Simulation summary

Calculations on Mo$_{3}$S$_{4}$Te$_{2}$ (Cm) with vdW-DF2 yield a ΔE$_{f}$ of -0.64 eV/atom.
Calculations on a Zn$_{Co}$ center (site 1 of 2) in C14 TaCo$_{2}$ (substituted fraction x = 1/24) with DFT-HSE06 yield an electronic DOS in a window of about ±0.4 eV centered on the Fermi energy of 0.427 states/eV per atom, an electron spin polarization in an energy window around E$_{F}$ of 6.74 %, a total spin moment m$_{s}$ of the cell of 56.17 μ_B and a maximum spin magnetic moment on a single atom of 2.248 μ_B.
Calculations on a MgNb$_{2}$Ir$_{3}$(101) slab (P4/mmm) (thickness t = 11.3 Å) with DFT-HSE06 yield a vacuum work function of 4.06 eV.
Calculations on Ca2Cu2Sn (C2/c) with DFT-PBEsol yield a volume of 21.3 Å³ per atom.
With PET-OMAD-S (machine-learned potential), we obtain for a neutral Li interstitial in Zr3Ge3N8 (Imm2) (28-atom cell, from the pure elements) an E$_{f}$ of -1.18 eV.
With DFT (LDA), we obtain for a neutral Si$_{i}$ center in ordered Sn$_{0.2}$Si$_{0.8}$ (Imma) (50-atom simulation cell, Si-rich chemical potentials) (remark: doubtful: it includes the strain energy of another functional's geometry) an E$_{f}$ of 2.63 eV.
Calculations on the (100) surface of Mg2ZnS2Se (Cmc21) (6.0 Å film) with DFT-HSE06 yield a conduction band minimum below the vacuum level of 2.61 eV.
With DFT-r2SCAN, we obtain for an Y$_{4}$AuCu$_{2}$Zn(10-10) slab (R-3m) (thickness t = 4.3 Å) an average nearest-neighbour interatomic distance of 2.805 Å, a vertical distance between the film's topmost and bottommost nuclei of 3.043 Å and a minimum atomic pair distance r$_{min}$ of 2.664 Å.
Calculations on a Ta$_{Sc}$ center in Sc$_{2}$TiNbGe$_{2}$ (P-4m2) (substituted fraction x = 1/8) with r2SCAN+SOC yield an electronic DOS in a window of about ±0.4 eV centered on the Fermi energy of 0.662 states/eV per atom.
Calculations on Mg$_{2}$IrAl$_{3}$ (R-3m) with r2SCAN+SOC yield an electronic DOS in a window of about ±0.4 eV centered on the Fermi energy of 0.329 states/eV per atom.
Calculations on a neutral Mg$_{i}$ center in Mg$_{3}$MoO$_{6}$ (R-3) (40-atom supercell, elemental reference states) with mBEEF (remark: doubtful: it includes the strain energy of another functional's geometry) yield an E$_{f}$ of -0.71 eV.
Calculations on a Cd$_{Sn}$ center in Sr$_{2}$SnO$_{4}$ (distrontium stannate) (Cmce) (substituted fraction x = 1/4) with SevenNet-0 (machine-learned potential) yield a substitutional energy of 4.58 eV.